Compound; Space group; System; Method; Remark; Result
Ni7Sc3P4; C2/m; neutral Ni vacancy (site 1 of 4), simulation box of 28 atoms; LDA; -; density of states within about 0.4 eV of the Fermi level 0.619 states/eV per atom
Cu4AuRh; F-43m; -; OFR2; -; density of states within about 0.4 eV of the Fermi level 0.474 states/eV per atom
HfTi4N5; I4/mmm; (110) surface, 6.4 Å film; AM05; -; density of states within about 0.2 eV of the Fermi level 0.399 states/eV per atom
VCrGe2O8; Imm2; -; LAK; -; "density of states within about 0.4 eV of the Fermi level 0.213 states/eV per atom; spin polarisation near the Fermi level 99.89 %; largest spin moment on one atom 2.592 μB"
Al3CuNi2 (110) surface; P4/mmm; thickness t = 8.2 Å; HSE06; doubtful: it includes the strain energy of another functional's geometry; surface energy 1.56 J/m²
SnAg4Se5; -; (001)-cut slab, roughly 8 Å in thickness, outermost Sn sites occupied by Pb; LDA; -; density of states within about 0.2 eV of the Fermi level 0.696 states/eV per atom
Ga7PAs6; R3m; neutral O at an interstitial site, simulation box of 42 atoms; r2SCAN; -; largest shift of a host atom 0.475 Å
1T-silicon ditelluride; -; Cl substitutional on Te, 1/18 substitution; r²SCAN+rVV10; doubtful: it includes the strain energy of another functional's geometry; substitution energy -1.35 eV
CdSnHg2Se4; Pmn21; (010) surface, 15.0 Å film; HSE06; -; surface energy 0.11 J/m²
Bi2Sb4S2Te7; P3m1; neutral S vacancy (3-fold site), 45-atom cell; rVV10; -; theoretical gap between filled and empty levels 0.035 eV
ZnCd2SeTe2; Cm; -; PBEsol; -; formation energy -0.45 eV per atom
CoCu2Br4 (101) surface; I-42m; thickness t = 14.8 Å; PBEsol; -; net magnetic moment 0.43 μB per atom
ordered CaMg0.5Zn1.5; R-3m; neutral Ca-on-Mg antisite, relative to the pure elements, supercell of 24 atoms; HSE06; doubtful: it includes the strain energy of another functional's geometry; formation energy 1.09 eV
Al3InP2As2 (11-20) surface; R3m; thickness t = 10.0 Å; vdW-DF-cx; -; theoretical smallest direct gap 1.264 eV
Ga4In2N5As; P3; neutral Ga vacancy (4-fold site), simulation box of 36 atoms; DD-r²SCANH; doubtful; theoretical widest gap near the Fermi level 0.884 eV
Al6Ti; C2/m; neutral Al vacancy (next to 12 Al), 56-atom simulation cell, Ti-rich chemical potentials; r2SCAN; -; formation energy 0.70 eV
C15 Co2Yb; -; neutral Co vacancy, simulation box of 24 atoms; PBEsol; -; "mean outward shift of the defect site's first shell of neighbours 0.051 Å; largest shift of a host atom 0.086 Å"
Co2Ir3W (110) surface; C2/m; thickness t = 5.1 Å; PBEsol+DMFT; -; "largest lasting moment of a d shell in the paramagnet 1.389 μB; largest instantaneous moment of a d shell 1.812 μB; mass enhancement of the quasiparticles 2.417"
GaCo3Y4; Pmm2; -; AM05; doubtful: it includes the strain energy of another functional's geometry; formation energy -0.26 eV per atom
Ru2B3; P63/mmc; Ta substitutional on Ru, 1/16 substitution; MACE-MPA-0 (machine-learned potential); -; substitution energy -0.01 eV
NbCo3; P3m1; neutral Co vacancy (site 2 of 5), 36-atom cell; PBEsol; not the ground state; "density of states within about 0.4 eV of the Fermi level 1.383 states/eV per atom; spin polarisation near the Fermi level -25.56 %; net spin moment of the cell 14.51 μB; largest spin moment on one atom 1.228 μB"
Ni3PtFe3Mn; Cm; -; HISS; not the ground state; "density of states within about 0.4 eV of the Fermi level 0.224 states/eV per atom; spin polarisation near the Fermi level -25.36 %; largest spin moment on one atom 4.042 μB"
ordered Ga0.8Al0.2As; Cm; neutral As-on-Ga antisite (site 4 of 4), relative to the pure elements, supercell of 30 atoms; PBEsol; -; formation energy 2.02 eV
AlIn6As4Sb3; Cm; Pb substitutional on In (site 3 of 6), 1/18 substitution; HSE06; -; theoretical gap between filled and empty levels 0.000 eV
RhIr8; -; (100)-cut slab, slab thickness ca. 8 Å, Miller indices {110} referred to the underlying cubic lattice; PBEsol; -; work function 5.05 eV
Al3Ga4MgBa2; C222; -; PBEsol; -; density of states within about 0.4 eV of the Fermi level 0.308 states/eV per atom
BaAgGaGe2; I-4m2; (100) surface, 4.6 Å film; TM; doubtful: it includes the strain energy of another functional's geometry; surface energy 0.87 J/m²
ordered PtS0.5Te1.5; C2/m; -; r²SCAN+D3(BJ)-ATM+SOC; doubtful: it includes the strain energy of another functional's geometry; formation energy -0.38 eV per atom
ScInMn2O6; R3; -; HISS; doubtful; theoretical widest gap near the Fermi level 1.623 eV
Ga2WNb5; P-4m2; -; r2SCAN; -; "density of states within about 0.4 eV of the Fermi level 1.056 states/eV per atom; energy of mixing from W3Ga and Nb3Ga in the Pm-3n structure 3.944 meV/atom"
Na2PbMnCl6; R3; Se substituting for Cl (site 1 of 2), 1 in 24; LDA; doubtful: it includes the strain energy of another functional's geometry; substitution energy 2.51 eV
Sb6SSe3Te5; Cm; atomically thin sheet, thickness of 2 layers; rVV10; -; cleavage energy 0.42 J/m²